With PET-OMat-S (machine-learned potential), we obtain for ordered PdGe₀.₂₅Si₀.₇₅ [Pm] (+1.2% biaxial strain in the (001) plane) an energy relative to the unstrained cell of 2.396 meV/atom and a mean in-plane stress, positive in tension of 2.011 GPa.

With PET-OMat-S (machine-learned potential), we obtain for Na4Fe3ZnAs4 [Pmm2] (+1% uniaxial strain along [100]) a volume of 19.0 Å³/atom.

With revPBE, we obtain for Bi2 Sr1 V1 [I4/mmm] (-1% biaxial strain in the (001) plane) a density of states within about 0.2 eV of the Fermi level of 0.476 states/eV per atom, a spin polarisation near the Fermi level of 63.38 % and a largest spin moment on one atom of 2.873 μB.

Calculations on Al3 B1 N6 Y2 [Cm] with DFT-PBEsol yield a hole mass (harmonic mean over directions) of 1.391 m_e.

With PBE+D3(BJ), we obtain for ordered MoS₀.₇₅Se₁.₂₅ [P3m1] a volume of 18.8 Å³/atom.

Calculations on SbVSe4 [P3m1] with PBE+D3(BJ) yield a density of states within about 0.2 eV of the Fermi level of 0.578 states/eV per atom, a spin polarisation near the Fermi level of 41.58 % and a largest spin moment on one atom of 1.295 μB.

Calculations on Mo2CrB2 [P4/mbm] with DFT-PBE yield a largest spin moment on one atom of 0.000 μB.

With B3LYP, we obtain for Nb1 O6 P1 Pb2 [Pmm2] (remark: doubtful: the step to a band edge, which was taken from another method's bands, may not hold here) a theoretical smallest direct gap of 2.080 eV.

With DFT (r2SCAN), we obtain for Au1 Cr1 S2 [P-3m1] (on the lattice of AuCrSe2) a theoretical band gap of 0.00 eV.

With DFT-PBE, we obtain for WC-type NbN [P-6m2] (-2.4% biaxial strain in the (10-10) plane) a lowest optical phonon at the zone centre (negative if imaginary) of 537.0 cm⁻¹.

Calculations on ZrGe [Fm-3m] with DFT-PBEsol (remark: doubtful) yield a volume of 19.8 Å³/atom.

With PBE+D3(BJ), we obtain for Se6 Sn2 Ti1 [P-3m1] a formation energy of -0.59 eV/atom.